Computed values

Compound; Space group; Case; Theory; Remark; Result
In₂AlSb₃; P1; Zn_Al defect, 1 in 6; HSE12s; -; D(E) averaged from about 0.4 eV below to about 0.4 eV above EF 0.336 states/eV per atom
Ba₆IrPtAu₂; R3; Hg_Au defect (site 2 of 2), 12.5% Hg; r2SCAN meta-GGA; -; "cell parameter a 8.032 Å; c 21.97 Å; average distance from the dopant site to its 6 nearest neighbors 3.446 Å; relative change in volume per atom 0.637 %"
ordered Cd₀.₅Zn₀.₅Se₀.₅Te₀.₅; Pm; Bi_Te defect (next to 1 Cd and 3 Zn), 1 in 8; r2SCAN meta-GGA; -; "cell parameter a 7.111 Å; lattice parameter b 4.260 Å; c 7.583 Å; average distance from the dopant site to its 4 nearest neighbors 2.730 Å; relative change in volume per atom 0.411 %"
ordered Cd₀.₂₅Hg₀.₅Zn₀.₂₅Te; P4̄m2; Hg_Zn⁰ defect, 32-atom cell; GW (G₀W₀@r²SCAN); -; "calculated largest energy gap near the Fermi level 0.543 eV; calculated highest occupied to lowest unoccupied eigenvalue gap 0.543 eV"
VW₄Si₁₀; Fmmm; -; r2SCAN meta-GGA; -; "cell parameter a 4.519 Å; lattice parameter b 7.798 Å; c 22.57 Å; theoretical density 8.911 g cm⁻³; mean distance to the closest neighbouring atom 2.579 Å; shortest interatomic distance d_min 2.553 Å"
Ta₃CN₂; P6̄m2; H_N defect (site 1 of 2), 1 in 16; OFR2; -; D(E) averaged from about 0.4 eV below to about 0.4 eV above EF 0.343 states/eV per atom
Co₃Ni₂Al₅ (101); P4/mmm; 11.1 Å film; PET-OMat-S (machine-learned potential); -; surface energy 2.45 J/m2
La₂Pd₄AuSb₃; C222; Li_Pd defect (site 2 of 3), 1 in 12; HSE06 hybrid DFT; doubtful: it includes the strain energy of another functional's geometry; substitution energy E_sub 0.20 eV
MoNiB₂ (010); P2₁/m; 12.1 Å film; HSE06 hybrid DFT; -; vacuum work function 5.01 eV
KZnP; P6₃/mmc; As_P defect, 1 in 8; HSE06 hybrid DFT; -; substitution energy E_sub -0.11 eV
MgBeSn2As4; I-4; -; DFT (PBEsol); -; formation energy per atom -0.20 eV atom⁻¹
K₃CrO₈; I4̄2m; Vac_K⁰ defect (8-fold site), 24-atom cell, from the pure elements; DFT (PBEsol); -; ΔEf 3.17 eV
Cs2CoS2F; P-3m1; Ba substituting for Cs, 1 in 8; MS0; doubtful: the run may have ended in a false, metastable or unconverged electronic or spin state; "net spin magnetization integrated over the cell 1 μ_B; largest atomic spin magnetic moment 1.249 μ_B"
K₃NbO₂S₂; Fmm2; -; rMS-RPBEl; -; mean atomic volume 30.3 Å³/atom
Hf₂CrN₃; Immm; -; DFT (PBEsol); without LO-TO splitting; top zone-centre optical mode 634 cm-1
Ba₃ZrTa₂O₉; P4/mmm; Vac_Ba⁰ defect (site 1 of 2), 30-atom cell, from the pure elements; r2SCAN meta-GGA; -; ΔEf 2.26 eV
ordered Sn₀.₃Ge₀.₁Si₀.₆; R3m; Bi_Sn defect (site 2 of 3), 1 in 12; r2SCAN meta-GGA; -; substitution energy E_sub 1.10 eV
InAl₂N₃; Cc; -; HSE06 hybrid DFT; -; formation energy per atom -0.93 eV atom⁻¹
CaAg₂Zn₂ (100); I4/mmm; 8.3 Å film; DFT (PBEsol); doubtful; D(E) averaged from about 0.2 eV below to about 0.2 eV above EF 0.480 states/eV per atom
LaCoPoO₆ (112̄0); P312; 5.2 Å film; optPBE-vdW; -; magnetic moment 0.22 μB per atom
Ti5Mo3; Pmm2; -; DFT-LDA; -; D(E) averaged from about 0.4 eV below to about 0.4 eV above EF 1.458 states/eV per atom
GeS₂; I4̄2d; Si_Ge defect, 1 in 16; HSE06 hybrid DFT; -; substitution energy E_sub -1.00 eV
V₃Pd₅; Cmmm; Nb_V defect (next to 8 Pd and 4 V), 1 in 12; HSE12s; -; D(E) averaged from about 0.4 eV below to about 0.4 eV above EF 0.696 states/eV per atom
Ta3NbP4; Pmm2; neutral P vacancy (site 1 of 4), 32-atom cell, from the pure elements; r²SCAN+rVV10; doubtful: it includes the strain energy of another functional's geometry; ΔEf 4.65 eV